Calculated properties

## Ga2Mg6N (Fm-3m)
PET-OMAD-S (machine-learned potential) results
remark: without LO-TO splitting
maximum zone-center phonon frequency (no LO-TO splitting): 485 cm⁻¹

## ZnMoNbTi (P4mm), uniaxially strained by -3% along [001], zero transverse strain
PET-OMat-S (machine-learned potential) results
remark: without LO-TO splitting
maximum zone-center phonon frequency (no LO-TO splitting): 278 cm⁻¹